First-principles data

- In-Ga-Zn oxide (amorphous, 2:1:1 metal atomic ratio), O atom (neighbours Zn at 1.87 Å (which has 4 O), Ga at 1.95 Å (5 O), Zn at 2.07 Å (4 O), In at 2.28 Å (5 O); 2.17 Å from the defect) at an O vacancy (charge +2; the missing O was bonded to 1 In, 1 Ga and 2 Zn; nearest metals Zn at 1.9 Å, Ga at 2.0 Å, In at 2.0 Å, Zn at 2.7 Å and Zn at 3.7 Å), broadening width 1 eV, energies corrected to reproduce the experimental peak in ZnO: r2SCAN with a full core hole (remark: not checked against measurements; a learned potential made the glass; includes a lasting rearrangement of the glass) O K-edge absorption cross section at the 1st of 2 peaks 1.21 Mb, O K-edge absorption cross section at the 2nd of 2 peaks 0.44 Mb
- low-density amorphous InGaZnO₄ (5.53 g/cm³), O atom (neighbours Ga at 1.80 Å (which has 4 O), Zn at 1.88 Å (4 O), Zn at 1.95 Å (5 O)), pristine, quenched model 5, 1 eV broadening, energies calibrated against the measured ZnO peak: r2SCAN with half a core hole (remark: not checked against measurements; a learned potential made the glass) O K-edge absorption cross section at the 1st of 3 peaks 1.05 Mb, O K-edge absorption cross section at the 2nd of 3 peaks 1.09 Mb, O K-edge XANES peak cross-section (peak 3 of 3) 1.06 Mb
- amorphous Ga-Zn oxide (Ga:Zn = 1:1), O atom (neighbours Ga at 1.82 Å (which has 4 O), Ga at 1.93 Å (5 O), Zn at 1.97 Å (4 O)), defect-free, quenched sample 6, 1 eV broadening, energy scale calibrated to ZnO's measured peak: LAK with a full core hole on r2SCAN geometries (remark: not checked against measurements; a learned potential made the glass) O K-edge absorption cross section at the 1st of 4 peaks 0.96 Mb, O K-edge absorption cross section at the 2nd of 4 peaks 0.86 Mb, O K-edge XANES peak cross-section (peak 3 of 4) 0.80 Mb, σ_abs at the 4th of 4 O K-edge maxima 0.50 Mb
- In-Ga-Zn oxide (amorphous, 10:1:1 metal atomic ratio), O atom (neighbours Zn at 2.06 Å (which has 5 O), In at 2.10 Å (5 O), In at 2.17 Å (6 O), In at 2.19 Å (6 O)), pristine, quenched model 5, 1 eV broadening, energies calibrated against the measured ZnO peak: r2SCAN with a full core hole (remark: not checked against measurements; a learned potential made the glass) O K-edge absorption cross section at the 1st of 3 peaks 1.01 Mb, O K-edge absorption cross section at the 2nd of 3 peaks 0.63 Mb, O K-edge XANES peak cross-section (peak 3 of 3) 0.64 Mb
- amorphous indium-gallium oxide (3:1 In:Ga), O atom (neighbours Ga at 1.86 Å (which has 4 O), In at 2.14 Å (6 O), In at 2.32 Å (6 O), In at 2.39 Å (6 O)), pristine, quenched model 7, 1 eV broadening, energies calibrated against the measured ZnO peak: LAK with a full core hole on r2SCAN geometries (remark: not checked against measurements; a learned potential made the glass) O K-edge absorption cross section at the 1st of 2 peaks 1.31 Mb, O K-edge absorption cross section at the 2nd of 2 peaks 0.84 Mb
- In-Ga-Zn oxide (amorphous, 3:1:1 metal atomic ratio), O atom (neighbours Ga at 1.93 Å (which has 5 O), In at 2.07 Å (6 O), In at 2.19 Å (6 O)), pristine, quenched model 7, 1 eV broadening, energies calibrated against the measured ZnO peak: LAK with a full core hole on r2SCAN geometries (remark: not checked against measurements; a learned potential made the glass) O K-edge absorption cross section at the 1st of 4 peaks 0.94 Mb, O K-edge absorption cross section at the 2nd of 4 peaks 0.68 Mb, O K-edge XANES peak cross-section (peak 3 of 4) 0.57 Mb, σ_abs at the 4th of 4 O K-edge maxima 0.49 Mb
- amorphous gallium-zinc oxide (2:1 Ga:Zn), O atom (neighbours Ga at 1.83 Å (which has 4 O), Ga at 1.84 Å (5 O), Zn at 2.02 Å (4 O)), pristine, quenched model 4, 1 eV broadening, energies calibrated against the measured ZnO peak: LAK with a full core hole on r2SCAN geometries (remark: not checked against measurements; a learned potential made the glass) cross-section at the top of the only O K-edge NEXAFS peak 1.18 Mb
- In-Ga-Zn oxide (amorphous, 3:2:1 metal atomic ratio), O atom (neighbours In at 2.02 Å (which has 4 O), In at 2.09 Å (5 O), In at 2.16 Å (5 O); 2.61 Å from the defect) at an O vacancy (charge 0; the missing O was bonded to 1 In, 1 Ga and 1 Zn; nearest metals Zn at 1.6 Å, Ga at 1.6 Å, In at 2.2 Å, Ga at 3.2 Å and Ga at 3.7 Å), broadening width 1 eV, energies corrected to reproduce the experimental peak in ZnO: LAK with a full core hole on r2SCAN geometries (remark: not checked against measurements; a learned potential made the glass) O K-edge absorption cross section at the 1st of 3 peaks 0.73 Mb, O K-edge absorption cross section at the 2nd of 3 peaks 0.73 Mb, O K-edge XANES peak cross-section (peak 3 of 3) 0.67 Mb